Computed values

the aqueous cleavage of the Ti-N bond of Ti(OH)3-NH2 (a cluster model of the oxidised surface of a nitride of Ti) by HCl, 3 further explicit waters, etchant at 1 mol/L, its parts already together, a path on which the metal first binds the new group by PBE0-D3(BJ)/SMD//B3LYP-D4 (remark: this method missed its lab check; the metal has fewer neighbors than in many solids, so may react far more easily than its film; the metal may hold too few waters; ωB97M-V's barriers on metals are below measured ones) → free energy of activation ΔG_act (25 °C, max. rise from reactants or any prior minimum) 40.4 kJ mol⁻¹, lg(k/s⁻¹) per bond from Eyring theory at 25 °C and c(preassociated etchant) = 1 mol/L 5.7
the aqueous cleavage of the Si-O bond of SiF3-OAl(OH)3⁻ (a cluster model of a silicate of Al) by acid hydrolysis with H3O⁺, 3 further explicit waters, etchant at 1 mol/L, associative path by LC-ωPBE-D3(BJ)/SMD//B3LYP-D4 (remark: this method missed its lab check; the metal has fewer neighbors than in many solids, so may react far more easily than its film; the metal may hold too few waters; forms with a further bridge, which can be much lower, were left out) → free energy of activation ΔG_act (25 °C, max. rise from reactants or any prior minimum) 46.2 kJ mol⁻¹, lg(k/s⁻¹) per bond from Eyring theory at 25 °C and c(etchant) = 1 mol/L 4.7